Simulation summary

barium zirconium selenide (Pnma) | HSE06 | computed electronic band gap 1.35 eV
NaMnS2 (C2/m) | r2SCAN | computed electronic band gap 0.57 eV